Crystal & System & Theory & Remark & E$_{seg}$, 9th → 3rd layer, under a dimer row (negative if favorable) [eV] \\
\hline
clean As-terminated Si(001)-(2×1) & neutral Ga atom on Si's site, 2.36 nm² supercell & rev-vdW-DF2//r2SCAN+rVV10 & r2SCAN+rVV10 missed its lab check; includes a rearrangement of the surface & 0.17 \\